DFT results

Calculations on trigonal Al2As6Ga3In [P3m1, trigonal] with MACE-MPA-0 (machine-learned potential) yield a heat of formation of -0.4 eV atom⁻¹.
Calculations on cubic La2S6TiV [Fm-3m, cubic] with PBE (remark: doubtful: it includes the strain energy of another functional's geometry) yield a heat of formation of -1.5 eV atom⁻¹.
Calculations on AuNiSnBi [P3m1] with PBE yield a heat of formation of -0.1 eV atom⁻¹.
With LDA, we obtain for AuCu2Sn [P-6m2] a heat of formation of 0.1 eV atom⁻¹.
With PBE, we obtain for GePbCSn [Pmm2] a heat of formation of 0.8 eV atom⁻¹.
Calculations on CdHg3Cl8 [P-42m] with PBE+D3(BJ) yield a heat of formation of -0.8 eV atom⁻¹.
With rSCAN, we obtain for trigonal Ta2Ti3 [P3m1, trigonal] (remark: doubtful: it includes the strain energy of another functional's geometry) a heat of formation of 0.1 eV atom⁻¹.
With PET-MAD-S 1.6 (machine-learned potential), we obtain for tetragonal GeN4Si2 [I-42d, tetragonal] a heat of formation of -0.9 eV atom⁻¹.